DFT results

Ir(111) slab with an adatom, reaction Ir(hfac)2* → Ir(hfac)2(g) at the added Ir atom (originally bonded to 3 Ir), periodic surface cell, 1.59 nm² in area; r2SCAN+rVV10 (remark: not checked against measurements); desorption energy of the etch product: 4.68 eV
adsorbate-free Mo (110) facet, Cl atom (in Cl3Hf; bonded to Hf, and to Mo of the surface; one of 2 alike) of the adsorbed product of the step HfCl4 → HfCl3* + Cl*, θ = 0.89 nm⁻²; PBEsol ΔSCF on r2SCAN+rVV10 geometries (remark: not checked against measurements; the product may have lower forms); core-level Cl 2p3/2 binding-energy shift (relative to Cl bonded to Hf in gaseous HfCl4, after adding the adsorbate-free surface's work function): -2.17 eV
surface V_Al on NiAl(111) (CsCl prototype, Al termination), ideal surface with the energetically preferred termination; PBEsol (remark: the same calculation in r2SCAN missed its lab check on pure metals' adatoms; this ideal face wouldn't be stable in equilibrium); migration barrier: 1.14 eV; activation energy of diffusion, formation plus migration (stoichiometric crystal at 300 °C): 1.67 eV
O vacancy in the vicinity of the a-InGa$_{3}$Zn$_{2}$O$_{8}$/a-Al$_{2}$O$_{3}$ interface, 1.2 Å into the amorphous Al2O3 from interface 1, total charge +1, reaction: H in the O vacancy → the vacancy + H on a nearby anion; HSE06 (remark: one path at one site in one model; not checked against measurements); forward barrier: 1.36 eV; reverse barrier: 1.16 eV; reaction energy (final less initial state): 0.21 eV
a free-standing (010) film of 6 cation layers cut from monoclinic (P21/c) Hf0.5Zr0.5O2, Hf and Zr in alternate planes, with 3 H2O taken up on each face per 27 Å² cell; LDA on r2SCAN+rVV10 geometries (remark: not checked against measurements; some molecules are loosely bound and turn easily; sensitive to the arrangement of H); magnitude of the difference between its faces' vacuum levels: 0.08 eV
bare amorphous InGaZnO4, Cl atom (bonded to In, and to In of the surface) of intact adsorbed InCl3, coverage 0.86 per nm²; HSE06 ΔSCF on r2SCAN+rVV10 geometries (remark: not checked against measurements; one small patch, and a learned potential made the glass); core-level Cl 2p3/2 binding-energy shift (relative to Cl bonded to In in gaseous InCl3): -1.27 eV
dried amorphous SiO2, with strained, exposed Si and 1.4 free OH per nm², band of the symmetric C-H stretch of CH3 bonded to Si (3 modes per cell) at the reacting site after the step O-H* + SiMe3(NMe2) → O-SiMe3* + HNMe2, 1.5 nm² cell; rev-vdW-DF2 (remark: not checked against measurements; one small patch, and a learned potential made the glass; the product may have lower forms); infrared intensity (per cell, field normal to the surface): 5.3 km/mol
gaseous GaMeBr2, name: dibromo(methyl)gallium; binary-encounter-Bethe (BEB) theory on Hartree-Fock orbitals with an ωB97M-V threshold (remark: not checked against measurements); electron-impact ionization rate coefficient (Maxwellian electrons, kT = 2 eV): 3.8e-16 m³/s; electron-impact ionization rate coefficient (Maxwellian electrons, kT = 3 eV): 3.2e-15 m³/s; electron-impact ionization rate coefficient (Maxwellian electrons, kT = 5 eV): 2.1e-14 m³/s; electron-impact ionization rate coefficient (Maxwellian electrons, kT = 10 eV): 1e-13 m³/s
AlN (aluminum nitride) (space group P6$_{3}$mc), ordered alloy with gallium at a site fraction x = 1/4 on the aluminum sublattice, wurtzite-derived Al$_{3}$GaN$_{4}$ cell in P3m1, no net charge, (0001) planes fully occupied by gallium, shear loading along [$\bar{1}$2$\bar{1}$0] on (10$\bar{1}$0), relaxed so that only the applied shear stress remains; r2SCAN (remark: on a k-mesh that may miss the band edges); calculated band gap (from the highest filled to the lowest empty level, so zero if the guest adds carriers, at 0% shear strain): 3.91 eV; calculated band gap (from the highest filled to the lowest empty level, so zero if the guest adds carriers, at 1.4% shear strain): 3.86 eV; calculated band gap (from the highest filled to the lowest empty level, so zero if the guest adds carriers, at 3.5% shear strain): 3.77 eV; calculated band gap (from the highest filled to the lowest empty level, so zero if the guest adds carriers, at 7% shear strain): 3.62 eV; calculated band gap (from the highest filled to the lowest empty level, so zero if the guest adds carriers, at 10.5% shear strain): 3.48 eV; calculated band gap (from the highest filled to the lowest empty level, so zero if the guest adds carriers, at 14% shear strain): 3.35 eV
Si(111), with one H on each top Si atom, ordered monolayer of the alkene C10H20 (Si-H* + R-CH=CH2 → Si-CH2CH2R*, R = octyl), 3.91 molecules per nm², 2 per cell; r2SCAN+rVV10 on rev-vdW-DF2 geometries (remark: this kind of calculation missed its lab check; such changes were mostly too negative); change in work function on coating (the step in the vacuum level, with no band bending): -0.73 eV
Sc/Cl co-substituted anatase TiO$_{2}$ with 2 Sc on the Ti sublattice and 2 Cl on the O sublattice per 8 f.u., most stable configuration found, fully relaxed cell, P1 symmetry, ideal anatase axes with a ≤ b; PBEsol (remark: the same calculation in PBEsol on the r2SCAN+rVV10 structure missed its lab check); optical permittivity along a: 5.05; optical permittivity along b: 5.06; optical permittivity along c: 3.78
gaseous Co(PF3)2, name: bis(trifluorophosphine)cobalt; ωB97M-V//ωB97X-D3(BJ) (remark: not checked against measurements; the double hybrid and the other functionals disagree; spin-contaminated); vertical electron affinity: 0.69 eV
amorphous multicomponent oxide with In, Ga and Zn cations in a mole ratio of 2:1:2, O atom (bonded to 2 In and 2 Zn; 3.71 Å from the defect) at interstitial H (charge +1; as a hydroxyl; nearest metals Ga at 2.3 Å, Ga at 2.5 Å, Zn at 2.7 Å, Ga at 3.3 Å and In at 3.3 Å); LAK on r2SCAN geometries (remark: such values missed their lab check; a learned potential made the glass; includes a lasting rearrangement of the glass); quadrupole coupling C_Q of ¹⁷O: -1.61 MHz
interstitially incorporated Zn in amorphous Ta$_{36}$Si$_{14}$N$_{50}$, relaxed from the largest voids, site-averaged; r2SCAN (remark: a learned potential made the glass); Bader charge of Zn (at the easiest hop's saddle): 0.62 e; Bader volume of Zn (at the easiest hop's saddle): 12.0 Å³; magnetic moment of Zn (at the easiest hop's saddle): 0.0 μB; distance from Zn to its nearest atom (at the easiest hop's saddle): 2.00 Å
gas-phase reaction ZrCl4 + HF → ZrFCl3 + HCl; transition-state theory on PBE0-D3(BJ) (remark: not checked against measurements; the reactants first form a complex; the barrier from the reactants' complex may be much higher); log10 of the rate per molecule in s⁻¹ under 100 Pa of the co-reactant (200 °C): 3.6; log10 of the rate per molecule in s⁻¹ under 100 Pa of the co-reactant (300 °C): 3.6; log10 of the rate per molecule in s⁻¹ under 100 Pa of the co-reactant (400 °C): 3.6
Ta(CH3O)2 adsorbed on Si-terminated TaSi2(10-12); rev-vdW-DF2 (remark: this method missed its lab check); formation energy (against Ta(s), CH4(g), H2O(g) and H2(g)): -0.39 eV
β-Si$_{3}$N$_{4}$(0001) surface terminated with 6.0 NH$_{2}$ and 6.0 NH per nm², band of the twist of NH2 bonded to Hf and Si (one mode per cell) at the reacting site after the step N-H* + Hf(NEtMe)4 → N-Hf(NEtMe)3* + HNEtMe, computational cell 1.5 nm² in area; PBEsol (remark: not checked against measurements; the product may have lower forms); infrared intensity (per cell, field normal to the surface): 1.0 km/mol
m-hafnium oxide, iridium substituting for hafnium (Ir$_{Hf}$), charge -3, atom: Hf with 7 O at 2.06 to 2.32 Å and 1 Ir at 2.66 Å, 2.7 Å from the defect; r2SCAN ΔSCF (remark: such values missed their lab check, which had only other elements; the frozen core may make Hf's shifts 10 to 20% too large); core-level Hf 4f binding-energy shift (relative to the perfect crystal): -1.09 eV; initial-state part of the Hf 4f shift (relative to the perfect crystal): -0.80 eV; final-state (screening) part of the Hf 4f shift (relative to the perfect crystal): -0.29 eV
gas-phase dissociative ionization e⁻ + GaMe2(NH3) → GaMe2⁺ + NH3 + 2 e⁻; CCSD(T)//ωB97X-D3(BJ) (remark: not checked against measurements); thermochemical threshold energy at 0 K: 6.54 eV
bare C54-TiSi2(001), acetic acid adsorbed, 1.57 nm² cell, gas at 10 Pa; transition-state theory on optB88-vdW//r2SCAN+rVV10 (remark: not checked against measurements; includes a rearrangement of the surface; the slab has a lower form); log10 of the equilibrium fractional coverage by the intact molecule, ignoring reactions (250 °C): 0.0
Y-O bond breaking by HF$_{2}$⁻(aq) in Y$_{2}$O$_{3}$ modeled as an YF$_{2}$(H$_{2}$O)-OY(OH)$_{2}$(H$_{2}$O) cluster, 3 additional explicit waters, etchant concentration 1 mol/L, via initial coordination of the entering group to the metal; ωB97M-V/C-PCM//B3LYP-D4 (remark: this method missed its lab check; rough, as its top isn't a saddle; the metal has fewer neighbors than in many solids, so may react far more easily than its film; the metal may hold too few waters; ωB97M-V's barriers on metals are below measured ones; forms with a further bridge, which can be much lower, were left out); Gibbs energy barrier at 25 °C (largest rise from the reactants or any minimum reached first): 59.1 kJ/mol; log10 of the Eyring rate per bond in s⁻¹ (25 °C, 1 mol/L of etchant): 2.4
reaction Al(CH3)(Cp)* → Al(CH3)* + (Cp)* on Al-terminated Al3Ti(110); harmonic transition-state theory on optB88-vdW//rev-vdW-DF2 (remark: the same calculation in rev-vdW-DF2 missed its lab check on barriers); log10 of the forward rate constant in s⁻¹ (200 °C): 10.5; log10 of the forward rate constant in s⁻¹ (300 °C): 10.9; log10 of the forward rate constant in s⁻¹ (400 °C): 11.2; log10 of the backward rate constant in s⁻¹ (300 °C, per site at unit coverages): 8.9
gas-phase dissociative electron attachment e⁻ + SiHMe(OEt)2 → SiH(OEt)2 + CH3⁻; PBE0-D3(BJ)//ωB97X-D3(BJ) (remark: not checked against measurements); thermochemical threshold energy at 0 K: 3.96 eV
amorphous Al2O3, one H2O molecule, at one cell's lowest site, centred 1.75 Å from the nearest atom of the undisturbed glass, closest contact H to O 1.36 Å, at rest; r2SCAN+rVV10 (remark: a learned potential made the glass; bonds of the glass change; for the intact gas, which may also react with the glass); Bader charge of the molecule: -0.15 e; longest bond length in the molecule: 1.063 Å; largest displacement of an atom of the glass: 1.19 Å; strain energy of the glass: 1.82 eV; strain energy that stays once the gas is removed: 0.17 eV